Simulation summary

PBE gives the point defect B_N in Ti2CN (R-3m) (1 in 7) an electronic DOS in a window of about ±0.4 eV centered on the Fermi energy of 0.283 states/eV per atom. PBEsol gives a (001) film of Cu (about 7 Å thick, with Co for the outermost Cu) an electronic DOS in a window of about ±0.2 eV centered on the Fermi energy of 1.214 states/eV per atom, a DOS spin polarization near EF of -74.13 % and a largest on-site spin moment of 1.853 μ_B. rev-vdW-DF2 predicts that NbW3SSe7 (P3m1) has an a of 3.320 Å and a lattice parameter c of 25.88 Å. PBE predicts that L12 Fe3Pd (Pm-3m) has a total magnetic moment per atom of 2.13 μB/atom. r²SCAN gives the (11-20) surface of ordered Sn0.5Ge0.5 (R-3m) (6.6 Å film, hydrogen-capped) (remark: doubtful: it includes the strain energy of another functional's geometry) an E_surf with the bulk solid and H2 molecules as reference states of 0.272 J/m². PBE predicts that the (110) surface of HfZrCN (P4/mmm) (9.2 Å film) has an electronic DOS in a window of about ±0.2 eV centered on the Fermi energy of 0.183 states/eV per atom. RPBE+D3 gives the (001) surface of rock-salt tin arsenide (Fm-3m) (14.3 Å film) a workfunction of 4.03 eV. PBE predicts that the (101) surface of IrCoSi4 (P4/mmm) (6.4 Å film) has an electronic DOS in a window of about ±0.2 eV centered on the Fermi energy of 0.486 states/eV per atom. HSEsol predicts that WTeMoO9 (P3m1) (remark: doubtful: it includes the strain energy of another functional's geometry) has a mixing energy relative to W2MoO9 and Te2MoO9 in the P-3m1 structure of -24.14 meV/atom. rev-vdW-DF2 gives an atomically thin sheet of alpha-germanium monoselenide (Pnma) (1 layer) (remark: doubtful) a direction-averaged hole mass mh (harmonic mean) of 0.196 m0. vdW-DF-cx gives a sheet of CdCl2-type CoCl2 (R-3m) (1 layer) a total magnetic moment per atom of 1.00 μB/atom. PBEsol predicts that the (11-20) surface of δ-AuSn (P63/mmc) (6.5 Å film) has an electronic DOS in a window of about ±0.2 eV centered on the Fermi energy of 0.709 states/eV per atom.